DFT results

Compound & Space group & Case & Theory & Remark & Result \\
\hline
AlFeNi$_2$ & I4/mmm & - & r2SCAN+SOC & - & MAE/V -0.28 MJ/m³; anisotropy energy E$_{ani}$ -0.027 meV per magnetic atom \\
SnAg$_2$GeS$_4$ & Pmn2$_1$ & Sn antisite on the Ge site & HSE06 hybrid DFT & - & (-2/0) CTL above the VBM 1.89 eV; (-2/0) CTL below the CBM 0.30 eV \\
B$_2$AsP & P-4m2 & interstitial B, growth conditions giving the lowest defect formation energy & r2SCAN with HSE06 band edges & further charges may be stable & formation energy E$_f$ of the defect with charge +1 for a Fermi level at the top of the valence band 4.48 eV; formation energy E$_f$ of the defect with charge 0 for a Fermi level at the top of the valence band 5.18 eV; formation energy E$_f$ of the defect with charge -1 for a Fermi level at the top of the valence band 6.43 eV; formation energy E$_f$ of the defect with charge -2 for a Fermi level at the top of the valence band 8.99 eV \\
IrNiZr$_4$ & I422 & 193Ir nuclear gamma resonance (NGR) spectrum & r2SCAN meta-GGA & - & Mössbauer quadrupole splitting of iridium -2.65 mm/s; EFG tensor eigenvalue V$_{zz}$ for Ir -17.2 ×10²¹ V/m²; asymmetry parameter η of the Ir EFG tensor 0.00 \\
GaN/InAlN (In content 18.75%) interface, coherently strained to (0001)-oriented In$_{0.125}$Ga$_{0.875}$N & - & - & HSE06+SOC & this method failed a lab check: barrier for holes & valence-band edge of GaN above that of In$_{0.1875}$Al$_{0.8125}$N 0.381 eV \\
Ba2CoPdN & P4/mmm & - & r2SCAN+SOC & - & MAE/V -0.48 MJ/m³; anisotropy energy E$_{ani}$ -0.35 meV per magnetic atom \\
Hg$_2$CsS$_2$Br & Pmmn & - & r2SCAN+rVV10 & - & EFG tensor eigenvalue V$_{zz}$ for Hg -71.7 ×10²¹ V/m²; asymmetry parameter η of the Hg EFG tensor 0.25 \\
IrNi$_2$CuO$_6$ & P1 & 193Ir nuclear gamma resonance (NGR) spectrum & r2SCAN meta-GGA & - & Mössbauer quadrupole splitting of iridium -2.29 mm/s; EFG tensor eigenvalue V$_{zz}$ for Ir -13.4 ×10²¹ V/m²; asymmetry parameter η of the Ir EFG tensor 0.82 \\